| crystal | space group | system | theory | remark | result |
|---|---|---|---|---|---|
| orthorhombic CaPdIn | Pnma, #62 | r2SCAN structure, axes b < a < c | r2SCAN + SOC | - | specific Sharvin conductance, (111) plane 0.509 ×10¹⁵ S/m² |
| ThCr2Si2-type LaIr2Si2 | - | r2SCAN structure | HSE06 | - | specific Sharvin conductance, (001) plane 0.537 ×10¹⁵ S/m²; specific Sharvin conductance, (100) plane 0.315 ×10¹⁵ S/m²; specific Sharvin conductance, (110) plane 0.304 ×10¹⁵ S/m²; specific Sharvin conductance, (101) plane 0.360 ×10¹⁵ S/m²; specific Sharvin conductance, (111) plane 0.335 ×10¹⁵ S/m² |
| orthorhombic Sc5Re2C7 | Cmmm, #65 | r2SCAN structure, axes c < a < b | HSE06 | - | specific Sharvin conductance, (111) plane 0.284 ×10¹⁵ S/m² |
| rock salt SnAs | - | - | LAK | not checked against measurements | specific Sharvin conductance, (001) plane 0.678 ×10¹⁵ S/m²; specific Sharvin conductance, (110) plane 0.781 ×10¹⁵ S/m²; specific Sharvin conductance, (111) plane 0.828 ×10¹⁵ S/m²; orientation-averaged ballistic conductance per unit area 0.769 ×10¹⁵ S/m² |
| hexagonal Ti3Rh2In3 | P-62m, #189 | r2SCAN structure | r2SCAN + SOC | - | specific Sharvin conductance, (0001) plane 0.376 ×10¹⁵ S/m²; specific Sharvin conductance, (10-10) plane 0.191 ×10¹⁵ S/m²; specific Sharvin conductance, (11-20) plane 0.187 ×10¹⁵ S/m²; specific Sharvin conductance, (10-11) plane 0.351 ×10¹⁵ S/m² |
| Na2Tl | C2221 | r2SCAN structure, axes a < c < b | LAK | - | specific Sharvin conductance, (111) plane 0.0610 ×10¹⁵ S/m² |
| orthorhombic Lu3Os | Pnma, #62 | r2SCAN structure, axes c < a < b | r2SCAN | - | specific Sharvin conductance, (001) plane 0.222 ×10¹⁵ S/m²; specific Sharvin conductance, (100) plane 0.205 ×10¹⁵ S/m²; specific Sharvin conductance, (010) plane 0.250 ×10¹⁵ S/m²; specific Sharvin conductance, (110) plane 0.222 ×10¹⁵ S/m²; specific Sharvin conductance, (101) plane 0.218 ×10¹⁵ S/m²; specific Sharvin conductance, (011) plane 0.225 ×10¹⁵ S/m² |
| Pt2CuAl | P4/mmm | r2SCAN structure | LAK | - | specific Sharvin conductance, (001) plane 0.433 ×10¹⁵ S/m²; specific Sharvin conductance, (100) plane 0.343 ×10¹⁵ S/m²; specific Sharvin conductance, (110) plane 0.333 ×10¹⁵ S/m²; specific Sharvin conductance, (101) plane 0.408 ×10¹⁵ S/m²; specific Sharvin conductance, (111) plane 0.385 ×10¹⁵ S/m² |
| orthorhombic SrAu3In3 | Pmmn, #59 | r2SCAN structure, axes a < b < c | r2SCAN + SOC | - | specific Sharvin conductance, (001) plane 0.312 ×10¹⁵ S/m²; specific Sharvin conductance, (100) plane 0.464 ×10¹⁵ S/m²; specific Sharvin conductance, (010) plane 0.372 ×10¹⁵ S/m²; specific Sharvin conductance, (110) plane 0.446 ×10¹⁵ S/m²; specific Sharvin conductance, (101) plane 0.440 ×10¹⁵ S/m²; specific Sharvin conductance, (011) plane 0.353 ×10¹⁵ S/m² |
| orthorhombic MoRhP | Pnma, #62 | r2SCAN structure, axes b < a < c | HSE06 | - | specific Sharvin conductance, (001) plane 0.117 ×10¹⁵ S/m²; specific Sharvin conductance, (100) plane 0.170 ×10¹⁵ S/m²; specific Sharvin conductance, (010) plane 0.232 ×10¹⁵ S/m²; specific Sharvin conductance, (110) plane 0.213 ×10¹⁵ S/m²; specific Sharvin conductance, (101) plane 0.156 ×10¹⁵ S/m²; specific Sharvin conductance, (011) plane 0.212 ×10¹⁵ S/m² |
| cubic Ni2ZrAl | Fm-3m, #225 | - | PBEsol | not checked against measurements; the lattice has imaginary phonons at 295 K in one or more functionals | specific Sharvin conductance, (001) plane 0.713 ×10¹⁵ S/m²; specific Sharvin conductance, (110) plane 0.794 ×10¹⁵ S/m²; specific Sharvin conductance, (111) plane 0.863 ×10¹⁵ S/m²; orientation-averaged ballistic conductance per unit area 0.801 ×10¹⁵ S/m² |
| tetragonal ZrCuGeAs | P4/nmm, #129 | r2SCAN structure | HSE06 | - | specific Sharvin conductance, (001) plane 0.102 ×10¹⁵ S/m²; specific Sharvin conductance, (100) plane 0.242 ×10¹⁵ S/m²; specific Sharvin conductance, (110) plane 0.209 ×10¹⁵ S/m²; specific Sharvin conductance, (101) plane 0.230 ×10¹⁵ S/m²; specific Sharvin conductance, (111) plane 0.204 ×10¹⁵ S/m² |
| α-Rh2As | - | r2SCAN structure | PBEsol | - | specific Sharvin conductance, (001) plane 0.747 ×10¹⁵ S/m²; specific Sharvin conductance, (110) plane 0.713 ×10¹⁵ S/m²; specific Sharvin conductance, (111) plane 0.725 ×10¹⁵ S/m² |
| CaAg2 | Imma | r2SCAN structure, axes a < b < c | HSE06 | - | specific Sharvin conductance, (001) plane 0.489 ×10¹⁵ S/m²; specific Sharvin conductance, (100) plane 0.568 ×10¹⁵ S/m²; specific Sharvin conductance, (010) plane 0.434 ×10¹⁵ S/m²; specific Sharvin conductance, (110) plane 0.561 ×10¹⁵ S/m²; specific Sharvin conductance, (101) plane 0.560 ×10¹⁵ S/m²; specific Sharvin conductance, (011) plane 0.457 ×10¹⁵ S/m² |
| Nb2CP MAX phase | - | r2SCAN structure | PBEsol | - | specific Sharvin conductance, (0001) plane 0.645 ×10¹⁵ S/m²; specific Sharvin conductance, (10-10) plane 0.595 ×10¹⁵ S/m²; specific Sharvin conductance, (11-20) plane 0.589 ×10¹⁵ S/m²; specific Sharvin conductance, (10-11) plane 0.599 ×10¹⁵ S/m² |
| cubic Sc2Ni | Fd-3m, #227 | r2SCAN structure | PBEsol | - | specific Sharvin conductance, (001) plane 0.104 ×10¹⁵ S/m²; specific Sharvin conductance, (110) plane 0.108 ×10¹⁵ S/m²; specific Sharvin conductance, (111) plane 0.109 ×10¹⁵ S/m² |
| full-Heusler ScNi2In | - | r2SCAN structure | r2SCAN | - | specific Sharvin conductance, (001) plane 0.734 ×10¹⁵ S/m²; specific Sharvin conductance, (110) plane 0.819 ×10¹⁵ S/m²; specific Sharvin conductance, (111) plane 0.878 ×10¹⁵ S/m² |
| cubic Cs | Fm-3m, #225 | r2SCAN structure | LAK | - | specific Sharvin conductance, (001) plane 0.236 ×10¹⁵ S/m²; specific Sharvin conductance, (110) plane 0.241 ×10¹⁵ S/m²; specific Sharvin conductance, (111) plane 0.234 ×10¹⁵ S/m² |
| hexagonal LuNi2Al3 | P6/mmm, #191 | r2SCAN structure | HSE06 | - | specific Sharvin conductance, (0001) plane 0.450 ×10¹⁵ S/m²; specific Sharvin conductance, (10-10) plane 0.401 ×10¹⁵ S/m²; specific Sharvin conductance, (11-20) plane 0.398 ×10¹⁵ S/m²; specific Sharvin conductance, (10-11) plane 0.472 ×10¹⁵ S/m² |
| B2 TiRh | - | r2SCAN structure | r2SCAN + SOC | the lattice has imaginary phonons at 295 K in one or more functionals | specific Sharvin conductance, (001) plane 1.35 ×10¹⁵ S/m²; specific Sharvin conductance, (110) plane 1.36 ×10¹⁵ S/m²; specific Sharvin conductance, (111) plane 1.38 ×10¹⁵ S/m² |
| orthorhombic HfNiGe | Pnma, #62 | r2SCAN structure, axes b < a < c | r2SCAN + SOC | - | specific Sharvin conductance, (001) plane 0.0584 ×10¹⁵ S/m²; specific Sharvin conductance, (100) plane 0.0440 ×10¹⁵ S/m²; specific Sharvin conductance, (010) plane 0.0757 ×10¹⁵ S/m²; specific Sharvin conductance, (110) plane 0.0707 ×10¹⁵ S/m²; specific Sharvin conductance, (101) plane 0.0554 ×10¹⁵ S/m²; specific Sharvin conductance, (011) plane 0.0732 ×10¹⁵ S/m² |
| hexagonal Ru2B3 | P63/mmc, #194 | - | r2SCAN | not checked against measurements | specific Sharvin conductance, (0001) plane 0.349 ×10¹⁵ S/m²; specific Sharvin conductance, (10-10) plane 0.505 ×10¹⁵ S/m²; specific Sharvin conductance, (11-20) plane 0.538 ×10¹⁵ S/m²; specific Sharvin conductance, (10-11) plane 0.517 ×10¹⁵ S/m²; orientation-averaged ballistic conductance per unit area 0.508 ×10¹⁵ S/m² |
| orthorhombic LaPt | Cmcm, #63 | r2SCAN structure, axes a < c < b | LAK | - | specific Sharvin conductance, (111) plane 0.730 ×10¹⁵ S/m² |
| trigonal MgAl2Si2 | P-3m1, #164 | r2SCAN structure | HSE06 | - | specific Sharvin conductance, (0001) plane 0.0915 ×10¹⁵ S/m²; specific Sharvin conductance, (10-10) plane 0.0723 ×10¹⁵ S/m²; specific Sharvin conductance, (11-20) plane 0.0723 ×10¹⁵ S/m²; specific Sharvin conductance, (10-11) plane 0.0794 ×10¹⁵ S/m² |